## MoRu (space group Pm-3m)
PBE results
DOS within ~0.4 eV of E_F: 1.766 states/eV per atom
spin polarisation in the vicinity of the Fermi level: 11.41 %
maximum spin magnetic moment on a single atom: 0.353 μB
mixing energy relative to Mo and Ru in the Im-3m structure: 30.95 meV atom⁻¹

## GaAlO3 (space group Cm)
PBEsol results
lattice parameter a: 12.07 angstrom
b lattice parameter: 2.981 angstrom
cell length c: 5.720 angstrom

## NiW(1 1 0) (space group P4/mmm, no. 123), d_slab = 11.3 Å
PBEsol results
nearest-neighbor distance averaged over all atoms: 2.552 angstrom
film thickness (nucleus to nucleus): 9.246 angstrom
minimum atomic pair distance r_min: 2.478 angstrom

## GaLiS2 (space group R3m, no. 160)
PBE results
lattice parameter a: 3.841 angstrom
cell length c: 19.54 angstrom

## TiWNi2 (space group P4/mmm), (110) surface, 3.7 Å film
PBEsol results
nearest-neighbor distance averaged over all atoms: 2.400 angstrom
film thickness (nucleus to nucleus): 2.111 angstrom
minimum atomic pair distance r_min: 2.347 angstrom

## Al2N4ScY (space group Cmmm, no. 65)
PET-OMat-S (machine-learned potential) results
ΔE_f: -1.25 eV/atom

## Fe2Ta (space group P63/mmc, no. 194)
PBEsol results
remark: doubtful
DOS within ~0.4 eV of E_F: 1.272 states/eV per atom
spin polarisation in the vicinity of the Fermi level: -0.13 %
maximum spin magnetic moment on a single atom: 0.817 μB

## AsGa2P(11-20) (space group P3m1, no. 156), d_slab = 7.8 Å
PBE+D3(BJ) results
remark: doubtful: it includes the strain energy of another functional's geometry
E_surf: 0.82 J m-2

## BaO6SrTiZr (space group Pmmm, no. 47)
rigid-ion Morse (force field) results
volume: 13.5 Å3/atom

## Pd2Si (space group I4/mmm, no. 139), at a (001) biaxial strain of +1.5%
rev-vdW-DF2 results
DOS within ~0.4 eV of E_F: 0.418 states/eV per atom

## GeO4Ti(0 1 0) (space group Cmmm, no. 65), d_slab = 9.6 Å
PBE+U results
electron affinity (EA): 6.16 eV

## Bi2S2Se (space group Pm, no. 6), 2D form, 1 layer thick
PBE+D3(BJ) results
remark: doubtful
electron affinity (EA): 5.28 eV

## CdS2Zn(11-20) (space group R3m, no. 160), d_slab = 3.9 Å
HSE06 results
calculated E_g: 3.48 eV

## Pt2SSe3 (space group P3m1, no. 156), Sb_Se (site 1 of 3), 1 out of 12
LDA results
remark: doubtful: the average over energy may be far from the value at the Fermi level itself, and can even change the other way
DOS within ~0.4 eV of E_F: 0.276 states/eV per atom

## AlB4GaN6 (space group Cm, no. 8)
HSE06 results
calculated largest energy gap near the Fermi level: 5.677 eV
calculated gap between the highest occupied and lowest unoccupied levels: 5.677 eV

## NaOSY (space group P3m1, no. 156)
r2SCAN results
remark: doubtful: it includes the strain energy of another functional's geometry
ΔE_f: -2.17 eV/atom

## Si2V, (0001) thin film, ≈8 Å thick, V → Ta substitution at the outermost V sites
PBEsol results
remark: doubtful
DOS within ~0.2 eV of E_F: 0.745 states/eV per atom

## AlIrNb6 (space group Pm-3, no. 200)
PET-OMat-S (machine-learned potential) results
volume: 17.5 Å3/atom

## Co4Ir(1 0 0) (space group C2/m, no. 12), d_slab = 7.3 Å
PBE results
DOS within ~0.2 eV of E_F: 1.363 states/eV per atom
spin polarisation in the vicinity of the Fermi level: -50.87 %
maximum spin magnetic moment on a single atom: 1.868 μB

## AlN3Sc2 (space group C2/c, no. 15)
PET-OMat-S (machine-learned potential) results
lowest Γ-point phonon frequency excluding acoustic modes (imaginary reported as negative): 46.89 cm⁻¹

## Ti6CN5 (space group C2/m), (010) surface, 4.5 Å film
r2SCAN results
remark: doubtful: it includes the strain energy of another functional's geometry
E_surf: 3.08 J m-2

## AlIn3S6 (space group R3, no. 146)
PET-OMat-S+D3(BJ) (machine-learned potential) results
volume: 20.7 Å3/atom

## V3Co2NiSi3 (space group P3m1), Mn substituting for Ni, 1 in 4
PBE results
lattice parameter a: 3.840 angstrom
cell length c: 9.578 angstrom
mean distance between the dopant and its 8 nearest neighbours: 2.362 angstrom
change in cell volume per atom: 0.086 %

## GaCCl (space group P-3m1), sheet, 1 layer
rev-vdW-DF2 results
ΔE_f: -0.15 eV/atom

## HfS6SnZr, 2D form
r2SCAN results
ionization potential (IP): 6.98 eV

## RuMo3Si8 (space group Cmmm)
PBE results
DOS within ~0.4 eV of E_F: 0.338 states/eV per atom

## CaMnSi(1 0 0) (space group P4/nmm, no. 129), d_slab = 9.7 Å
PBEsol results
E_surf: 1.40 J m-2

## S3SeSn2 (space group C2/m, no. 12)
PBE0 results
calculated minimum direct band gap: 2.541 eV

## Hf3O8Ti (space group Fmm2, no. 42), La_Hf (8-fold site), 1 out of 6
PW91 results
maximum spin magnetic moment on a single atom: 0.231 μB

## AsB2N (space group Pm, no. 6), V_As (q = 0) (site 1 of 3), 24-atom supercell
GFN1-xTB (tight binding) results
remark: doubtful: this method may have relaxed the cell to another structure than the given one
DOS within ~0.4 eV of E_F: 0.200 states/eV per atom

## NbReS6W, V_S (q = 0) (next to 2 Nb and 1 W) in a sheet, 27 atoms per supercell, pure elements as reference
LDA results
remark: doubtful: it includes the strain energy of another functional's geometry
E_form: 3.41 eV

## B20 RhGe (space group P213), (001) surface, 4.9 Å film
PBEsol results
nearest-neighbor distance averaged over all atoms: 2.466 angstrom
film thickness (nucleus to nucleus): 3.020 angstrom
minimum atomic pair distance r_min: 2.465 angstrom